Simulation summary

According to PBEsol, SrNiAl<sub>2</sub>(11-20) surface in R3m (8.4 Å thick film) (remark: doubtful) has a near-Fermi-level density of states (DOS, window half-width ≈ 0.2 eV) of 0.629 states/eV per atom.